Calculated properties

At the mBJ level, rhombohedral Zn5Cd2O7 (No. 160) shows a hole mass (harmonic mean over directions) of 1.249 m_e.

According to RPBE, YScGaN3 (P3m1) has a hole mass (harmonic mean over directions) of 0.615 m_e.

At the PBE level, β-GaAlO3 (C2/m) (-3% uniaxial strain along [010]) shows a hole mass (harmonic mean over directions) of 3.711 m_e, an energy relative to the unstrained cell of 9.052 meV/atom and a uniaxial stress, positive in tension of -9.379 GPa.

At the PBEsol level, corundum-type indium sesquioxide (No. 167) (+3% uniaxial strain along [0001], other dimensions held) (remark: doubtful) shows a hole mass (harmonic mean over directions) of 1.569 m_e and an energy relative to the unstrained cell of 7.048 meV/atom.

At the LDA level, trigonal ordered AlSe0.75S0.25 (No. 156) shows a hole mass (harmonic mean over directions) of 0.417 m_e, a shear modulus (Hill average) of 19.07 GPa, a Young's modulus (Hill average) of 47.80 GPa, an elastic constant C11 of 103.5 GPa and an elastic constant C12 of 27.62 GPa.

At the PBE level, Sc2ZnO4 (R3m) shows a hole mass (harmonic mean over directions) of 1.033 m_e.

According to PBEsol, rhombohedral LaRbO2 (No. 166) has a hole mass (harmonic mean over directions) of 1.138 m_e.

According to PBEsol, rhombohedral TaLi2AsO6 (No. 146) (remark: doubtful) has a hole mass (harmonic mean over directions) of 2.019 m_e.

According to PBE, tetragonal ordered In0.5Al0.5P (No. 115) has a hole mass (harmonic mean over directions) of 0.244 m_e.

According to GLLB-SC, ilmenite-type magnesium metastannate has a hole mass (harmonic mean over directions) of 2.178 m_e.

At the PBE+D3(BJ) level, chalcopyrite copper aluminum sulfide (No. 122) shows a hole mass (harmonic mean over directions) of 0.699 m_e. Experimentally, CuAlS2 (I-42d) has a hole mass of 1.1 m_e (single crystal, heavy holes, topmost valence band V1, from exciton translation mass 1.0-1.3, exciton reflectivity analysis).

At the r2SCAN level, cubic perovskite AlBiO3 (Pm-3m) (remark: doubtful) shows a hole mass (harmonic mean over directions) of 1.210 m_e.

According to PBEsol, Pb2HgGa2O6 (R-3m) (remark: doubtful) has a hole mass (harmonic mean over directions) of 1.994 m_e.

At the PBEsol level, orthorhombic VLiRb2S4 (No. 70) shows a hole mass (harmonic mean over directions) of 1.884 m_e.

According to LDA, ilmenite sodium metaantimonate (remark: doubtful) has a hole mass (harmonic mean over directions) of 4.524 m_e.

At the PBE level, rhombohedral AlGaScInS6 (No. 146) (remark: doubtful) shows a hole mass (harmonic mean over directions) of 0.990 m_e.